Simulation summary

## low-density non-crystalline InGaZnO4 (mass density 5.24 g/cm³), Ga atom (bonded to 4 O at 1.83 to 1.86 Å), pristine structure from quench run 3
LAK on r²SCAN geometries results
remark: such values missed their lab check; a learned potential made the glass
NQCC C_Q for Ga-71: 10.3 MHz

## amorphous 1:2:1 indium-gallium-zinc oxide, Ga atom (bonded to 4 O at 1.81 to 1.89 Å) (the 2nd highest in coupling of 3 such), pristine structure from quench run 4
LAK on r²SCAN geometries results
remark: such values missed their lab check; a learned potential made the glass
NQCC C_Q for Ga-71: -12.4 MHz